Computed values

| Crystal | Symmetry | Case | Functional | Remark | Result |
|---|---|---|---|---|---|
| intrinsic SF on (111) in a disordered face-centred cubic Au0.917Ni0.083 alloy | - | before any segregation | r²SCAN | rough | expansion normal to the fault 0.05 Å |
| hexagonal ruthenium metal | P63/mmc, hexagonal | (0001) intrinsic stacking fault with ...ABABCACA... stacking, using a short periodic cell | r²SCAN | rough | expansion normal to the fault 0.07 Å |
| cubic indium(III) arsenide | F-43m, cubic | coherent twin interface on the (111) plane, rotation-type twin, free-carrier density 2×10²⁰ e⁻/cm³ | r²SCAN | - | expansion normal to the fault 0.007 Å |
| cubic palladium | Fm-3m, cubic | intrinsic stacking fault (ISF) on (111), normal strain of −3% across the plane (negative = compressive), σ_⊥ held at the resulting value and its work included | r²SCAN | rough | expansion normal to the fault 0.04 Å |
| Y | P63/mmc | coherent twin boundary on (10-11) | r²SCAN | rough | expansion normal to the fault 0.00 Å |
| SiC | F-43m | coherent twin boundary on (111), a rotation twin, under 3% compressive strain along the plane's normal, counting the work against that constant stress | r²SCAN | - | expansion normal to the fault 0.006 Å; step in an electron's potential energy across the fault (going towards the cation face) 0.175 eV |
| cubic gallium(III) arsenide | F-43m, cubic | intrinsic stacking fault (ISF) on (111), p = 2×10²⁰ cm⁻³ | r²SCAN | - | expansion normal to the fault 0.05 Å |
| intrinsic SF on (111) in a disordered face-centred cubic Ag0.833Zn0.167 alloy | - | before any segregation | r²SCAN | rough | expansion normal to the fault 0.03 Å |
| cubic zirconium monocarbide | Fm-3m, cubic | (111) coherent twin boundary with an anion twin plane | r²SCAN | rough | expansion normal to the fault 0.22 Å |
| CdTe | F-43m | coherent twin boundary on (111), a rotation twin | r²SCAN | - | expansion normal to the fault 0.011 Å; step in an electron's potential energy across the fault (going towards the cation face) 0.008 eV |
| cubic boron arsenide | F-43m, cubic | APB on (110), offset in-plane from the ideal structure, fixed normal stress giving 3% compressive strain along the normal, incl. work against it | r²SCAN | - | expansion normal to the fault -0.002 Å |
| the intrinsic stacking fault on (111) in a random zinc-blende Ga0.5Al0.5Sb alloy | - | without segregation | r²SCAN | - | expansion normal to the fault 0.034 Å |
| intrinsic SF on (111) in a disordered face-centred cubic Cu0.917Pt0.083 alloy | - | before any segregation | r²SCAN | rough | expansion normal to the fault 0.02 Å |
| intrinsic SF on (111) in a disordered face-centred cubic Ag0.833Al0.167 alloy | - | before any segregation | r²SCAN | rough | expansion normal to the fault 0.00 Å |
| GaSb | F-43m | antiphase boundary on (110), under 2% compressive biaxial strain in the plane | r²SCAN | - | expansion normal to the fault 0.015 Å |
| cubic iridium | Fm-3m, cubic | coherent twin interface on the (111) plane | r²SCAN | rough | expansion normal to the fault 0.00 Å |